Calculated properties

We ran MS-PBEl on IrMoO5 (Amm2) (remark: doubtful) and found that its density of states within about 0.4 eV of the Fermi level is 0.313 states/eV per atom.

We ran MACE-MPA-0 (machine-learned potential) on Ti3TaIn2C2 (P3m1) and found that its lowest optical phonon at the zone centre (negative if imaginary) is 57.88 cm⁻¹.

When a V(Mg)^{0} center (site 2 of 2) in magnesium cadmium mercury telluride Mg2CdHg4Te7 (R3m) (42-atom simulation cell, with respect to the elemental phases) is calculated with r2SCAN, the formation energy is 3.71 eV.

We ran AM05 on B substituting for Al in rhombohedral LaAlO3 (R-3c) (1 in 8) (remark: doubtful: it includes the strain energy of another functional's geometry) and found that its substitution energy is 3.85 eV.

When the (100) face of Th2NBiO (I-4m2) (t_film = 8.1 Å) is calculated with mBEEF, the work function is 3.00 eV.

We ran r2SCAN on the (11-20) face of barium hexafluoroplumbate(IV) (BaPbF6) (R-3) (t_film = 11.1 Å) and found that its mean distance to the nearest neighbour is 2.166 Å, its distance between the film's outermost nuclei is 10.44 Å and its shortest distance between two atoms is 2.064 Å.

We ran HSE12 on the (110) surface of TiMoAl4 (Imma) (8.2 Å film) and found that its density of states within about 0.2 eV of the Fermi level is 0.251 states/eV per atom, its spin polarisation near the Fermi level is -6.26 % and its largest spin moment on one atom is 1.343 μB.

When a Zr(Ta) center in lithium barium tantalum oxide LiBa3Ta2O9 (P-3m1) (1-in-6 replacement) is calculated with r2SCAN+SOC, the density of states within about 0.4 eV of the Fermi level is 0.689 states/eV per atom.

We ran r2SCAN on the (0001) face of titanium aluminum oxide Ti6Al2O (P-3m1) (t_film = 13.9 Å) and found that its work function is 4.49 eV.

When a Pt(i)^{0} center in platinum boride Pt5B2 (P-1) (supercell of 28 atoms, under boron-rich conditions) is calculated with HSE06 (remark: doubtful: it includes the strain energy of another functional's geometry), the formation energy is 2.11 eV.

When the (001) surface of Pb2CdTe3 (Immm) (6.6 Å film) is calculated with HISS, the ionization potential is 4.56 eV.

We ran r2SCAN on ordered Cd0.5Hg0.5Te (P3m1) and found that its volume is 35.4 Å³/atom.

When the magnesium copper antimonide MgCuSb (P63mc) is calculated with PET-OMat-S (machine-learned potential), the shear modulus (Hill average) is 22.33 GPa, the Young's modulus (Hill average) is 59.97 GPa, the elastic constant C11 is 101.0 GPa, the elastic constant C12 is 65.95 GPa, the elastic constant C13 is 35.09 GPa and the elastic constant C33 is 102.3 GPa.

We ran PBEsol on the zirconium zinc phosphide Zr3ZnP (Cmcm) and found that its volume is 19.2 Å³/atom.

We ran TM on the (10-10) face of IrAl2 intermetallic (P-62m) (t_film = 12.3 Å) and found that its density of states within about 0.2 eV of the Fermi level is 0.356 states/eV per atom.

When the (11-20) surface of AuGaS2 (R-3m) (3.6 Å film) is calculated with HSE06, the ionization potential is 6.87 eV.

When a Se(P) center in scandium zirconium phosphide ScZr2P (Cmcm) (1-in-6 replacement) is calculated with PBEsol, the density of states within about 0.4 eV of the Fermi level is 0.894 states/eV per atom.

We ran HISS on a C(S) center in Zr2PS2 (R-3m) (1-in-14 replacement) and found that its density of states within about 0.4 eV of the Fermi level is 0.188 states/eV per atom.

We ran LDA on the (100) surface of HfNiSi2 (P4/nmm) (14.6 Å film) and found that its density of states within about 0.2 eV of the Fermi level is 0.574 states/eV per atom.

When the (110) face of Ag3CuAl2 intermetallic (P4mm) (t_film = 4.3 Å) is calculated with HSE06 (remark: doubtful: it includes the strain energy of another functional's geometry), the surface energy is 0.96 J/m2.

We ran r2SCAN on a Cd(Sb) center (9-fold site) in barium palladium antimonide BaPd6Sb4 (P-6m2) (1-in-12 replacement) and found that its lattice constant a is 7.716 Å, its lattice constant c is 4.342 Å, its mean distance from the doped site to its 9 nearest neighbours is 2.841 Å and its change in volume per atom is 0.033 %.

When Sr4Pd3Au5Sn2Ge6 (Fmm2) is calculated with PET-OMAD-S (machine-learned potential), the formation energy is -0.61 eV/atom.

When a Co(Fe) center (site 3 of 3) in W2Fe3Al2 intermetallic (R3m) (1-in-12 replacement) is calculated with optB86b-vdW (remark: doubtful: it includes the strain energy of another functional's geometry), the substitution energy is 0.21 eV.

When a Cd(Pd) center in Hf2PdCu2 intermetallic (P4/mbm) (1-in-6 replacement) is calculated with r2SCAN+rVV10, the density of states within about 0.4 eV of the Fermi level is 0.702 states/eV per atom.

We ran HSE06 on a V(Te)^{0} center (5-fold site) in yttrium telluride YTe2 (P4/nmm) (supercell of 24 atoms, under yttrium-rich conditions) (remark: doubtful: it includes the strain energy of another functional's geometry) and found that its formation energy is 1.45 eV.

When the (100) face of Hf2N2Se (Immm) (t_film = 7.1 Å) is calculated with LDA (remark: doubtful: it includes the strain energy of another functional's geometry), the surface energy is 1.69 J/m2.

When the (001) surface of In4GaTe5 (Immm) (10.8 Å film) is calculated with HSE06, the theoretical band gap is 0.00 eV.

When a S(Se) center (site 2 of 4) in a sheet of hafnium zirconium titanium selenide Hf2ZrTiSe8 (1-in-16 replacement) is calculated with PBEsol, the substitution energy is -0.39 eV.

When the (001) face of scandium iridium oxide ScIrO4 (P21/c) (t_film = 3.5 Å) is calculated with r2SCAN+rVV10, the electron affinity is 5.57 eV.

When the beryllium mercury sulfide BeHg4S5 (I-4) is calculated with PBEsol, the theoretical band gap is 0.20 eV.

When a Sb(Ir) center in IrAl3 intermetallic (P63/mmc) (12.5% Sb-doped) is calculated with PBEsol, the density of states within about 0.4 eV of the Fermi level is 0.277 states/eV per atom.

When a Ta(W)^{0} center (site 2 of 3) in TaW3S2Se6 (P3m1) (36-atom supercell) is calculated with r2SCAN+D3(BJ), the mean outward shift of the defect site's first shell of neighbours is 0.028 Å and the largest shift of a host atom is 0.039 Å.